A neutral Au vacancy (10-fold site) in CaScAu4Al2 (R-3m) (32-atom cell, from the pure elements) was studied in r2SCAN+SOC (remark: doubtful: it includes the strain energy of another functional's geometry), where its E_form equals 0.71 eV.